With PBEsol on r2SCAN geometries, we obtain for the recoil ejection of HfF from the surface of hydroxylated monoclinic HfO2(001), with 7.6 bridging OH per nm², then modified (added HF: 5.7 per nm²) (outward normal kick, whole HfF moiety, anchored by 5 Hf-O and 1 Hf-F bonds, Hf 1.93 Å below the highest atom, 1.06 nm² cell, 0 K) (remark: not checked against measurements) an energy cost of removing a neutral HfF group with both fragment and surface held rigid of 20.60 eV. Calculations on the recoil ejection of S from the surface of clean Cu(111) surface after addition of 13.7 S/nm² (0.66 nm² slab at 0 K, outermost S launched along the outward normal, 4 bonds to substrate Cu) with r2SCAN (remark: this method missed its lab check on differences between elements' cohesive energies) yield a neutral S removal energy at frozen geometry of 6.68 eV. With r2SCAN, we obtain for the recoil ejection of SiF from the surface of F-bearing amorphous SiO<sub>2</sub>, rearranged (whole SiF group kicked along the outward surface normal, 3 Si–O bonds to the surface, group's Si atom 1.22 Å below the topmost atom, 1.45 nm² cell, 0 K) (remark: not checked against measurements; a learned potential made the glass) an energy cost of removing a neutral SiF group with both fragment and surface held rigid of 16.31 eV. Calculations on the recoil ejection of O from the surface of initially bare TiN(100) surface with N replaced by 2 O (8.4 per nm²) (O bonded to 3 Ti atoms of the slab and 0.21 Å lower than the highest atom, initial velocity along the outward normal, 0.71 nm² supercell, T = 0 K) with PBEsol on r2SCAN geometries (remark: not checked against measurements) yield a neutral O removal energy at frozen geometry of 9.60 eV. With r2SCAN, we obtain for the recoil ejection of H from the surface of H-modified Si(100) (10.2 H atoms/nm² added to the clean p(2×2) buckled-dimer surface) (outermost H atom with 1 H-Si bond to the surface, recoil along the outward surface normal, 1.18 nm² cell, 0 K) (remark: this method missed its lab check on differences between elements' cohesive energies) a neutral H removal energy at frozen geometry of 3.50 eV. Calculations on the recoil ejection of SiH from the surface of H-terminated Si<sub>0.5</sub>Ge<sub>0.5</sub>(100)-(2×1) (one H per dimer atom) (kick along the outward normal to the group SiH as a whole, which has 2 Si-Ge and 1 Si-Si bonds to the surface and whose Si lies 1.50 Å below the highest atom, 1.22 nm² cell at 0 K) with PBEsol on r2SCAN geometries (remark: not checked against measurements) yield an energy cost of removing a neutral SiH group with both fragment and surface held rigid of 6.77 eV. Calculations on the recoil ejection of F from the surface of F-bearing amorphous Al<sub>2</sub>O<sub>3</sub>, rearranged (outermost F atom with 1 F-Al bond to the surface, recoil along the outward surface normal, 1.11 nm² cell, 0 K) with PBEsol on r2SCAN geometries (remark: not checked against measurements; a learned potential made the glass) yield a neutral F removal energy at frozen geometry of 7.25 eV. With r2SCAN, we obtain for the recoil ejection of F from the surface of clean Al(100) surface after addition of 12.6 F/nm² (1.27 nm² slab at 0 K, outermost F launched along the outward normal, 2 bonds to substrate Al) (remark: this method missed its lab check on differences between elements' cohesive energies) a neutral F removal energy at frozen geometry of 7.95 eV.